Calculated properties

1. MnOsTi2 in Fm-3m, No. 225: r²SCAN (remark: doubtful) net magnetic moment μ 0.18 μB per atom
2. Au3Cr(1 1 1) surface in Pm-3m, No. 221, 7.0-Å-thick slab: r²SCAN net magnetic moment μ 1.14 μB per atom
3. As2Fe2K(1 0 1) surface in I4/mmm, No. 139, 3.6-Å-thick slab: GGA-PBEsol net magnetic moment μ 0.87 μB per atom
4. TaTiO4 in Cmmm: GGA-PBE net magnetic moment μ 0.12 μB per atom
5. L12 Fe3Pt(1 1 1) surface in Pm-3m, No. 221, 8.6-Å-thick slab: GGA-PBEsol net magnetic moment μ 2.21 μB per atom
6. L12 MnNi3(1 1 1) surface in Pm-3m, No. 221, 6.1-Å-thick slab: GGA-PBEsol net magnetic moment μ 1.28 μB per atom
7. B20 MnSi in P213, (001) surface, 4.5 Å film: GGA-PBEsol net magnetic moment μ 1.07 μB per atom
8. CoFe2Ni in Pmmm, No. 47: GGA-PBEsol net magnetic moment μ 1.76 μB per atom
9. CoFePd(1 0 0) surface in I4mm, No. 107, 4.3-Å-thick slab: GGA-PBE net magnetic moment μ 1.79 μB per atom
10. SbSe4V in P2/m, No. 10: PBE+D3(BJ) net magnetic moment μ 0.09 μB per atom
11. hcp Gd(0001) surface in P63/mmc, No. 194, 8.7-Å-thick slab: GGA-PBE net magnetic moment μ 7.87 μB per atom
12. CoFe, slab cut parallel to the (110) plane, t ≈ 12 Å, outermost Fe atoms replaced with Ru: r²SCAN net magnetic moment μ 2.23 μB per atom
13. CdCl4Ni in C2/m, No. 12, atomically thin sheet, layer count 1: LDA net magnetic moment μ 0.33 μB per atom
14. Co3Cu in I4/mmm, (100) surface, 7.0 Å film: GGA-PBE net magnetic moment μ 1.32 μB per atom
15. inverse Heusler AlCoMn2(1 1 0) surface, 8.0-Å-thick slab: PBE+D2 (remark: doubtful) net magnetic moment μ 0.96 μB per atom
16. CrGeTe2(0 0 1) surface in Pnnm, No. 58, 6.1-Å-thick slab: LDA net magnetic moment μ 1.00 μB per atom
17. Bi2FeSe4 in R-3m, No. 166, atomically thin sheet, layer count 1: rev-vdW-DF2 net magnetic moment μ 0.57 μB per atom
18. TiCo in Pm-3m, (110) surface, 8.3 Å film: GGA-PBEsol (remark: doubtful) net magnetic moment μ 0.05 μB per atom
19. GeMgMn in P4/nmm, No. 129: vdW-DF-C09 net magnetic moment μ 0.68 μB per atom
20. TiAl, (110) film, about 8 Å thick ({100} on the underlying cubic axes), with Hg for the outermost Al: GGA-PBE net magnetic moment μ 0.09 μB per atom
21. MnCo in P-6m2, (11-20) surface, 4.9 Å film: GGA-PBEsol (remark: doubtful) net magnetic moment μ 0.74 μB per atom
22. Co2P2Sr in I4/mmm, No. 139: GGA-PBEsol net magnetic moment μ 0.14 μB per atom
23. MnCoPdNi in Pmm2, (110) surface, 8.5 Å film: revPBE net magnetic moment μ 1.63 μB per atom
24. H4NiO10PdS2 in P-1, No. 2: HSE net magnetic moment μ 0.11 μB per atom
25. Co3Ge2 in P-6m2: GGA-PBEsol net magnetic moment μ 0.38 μB per atom
26. GaMn3N in Pm-3m, No. 221: GGA-PBE net magnetic moment μ 0.56 μB per atom
27. Fe2SeTe in P-6m2, No. 187: GGA-PBEsol net magnetic moment μ 0.84 μB per atom
28. FeMnNi2(1 0 0) surface in I-4m2, No. 119, 7.1-Å-thick slab: r²SCAN net magnetic moment μ 2.09 μB per atom
29. α-Cl3Ti in R-3, No. 148, atomically thin sheet, layer count 1: LDA net magnetic moment μ 0.25 μB per atom
30. Bi2MnTe4 in R-3m, No. 166: revTPSS net magnetic moment μ 0.71 μB per atom
31. Co4Cu(0 0 1) surface in Immm, No. 71, 6.1-Å-thick slab: GGA-PBE net magnetic moment μ 1.36 μB per atom
32. Cr5S3Te5 in Cm, No. 8: r²SCAN net magnetic moment μ 1.09 μB per atom